{"formula": "an O vacancy with added F near the interface of SiO2 on the polar faces of 4H-SiC", "case": "2.6 Å into the amorphous SiO2 from interface 1, the Si face, (0001), of 4H-SiC against SiO2", "xc": "HSE06 hybrid DFT", "remark": "one site in one model; shallow levels aren't counted; the passivant doesn't stay bonded at the defect; a nearby site is lower; a lower state of another sort isn't counted", "stable charge with the Fermi level at the VBM of 4H-SiC [e]": 1, "stable charge with the Fermi level at the CBM of 4H-SiC [e]": -1}